formula & symmetry & theory & result \\
\hline
FeMo2O6 & P42/mnm & r2SCAN+U & density 5.71 g/cm³; energy above competing phases 7 meV/atom \\
monoclinic Ba$_{2}$Cu$_{2}$ThS$_{5}$ & C2/m & r²SCAN & energy of formation -1.8 eV per atom \\
cubic Cu$_{4}$TiSe$_{4}$ & P$\bar{4}$3m & GGA-PBE & energy of formation -0.5 eV per atom \\
olivine lithium magnesium orthophosphate & - & r2SCAN0 & energy of formation -2.8 eV per atom \\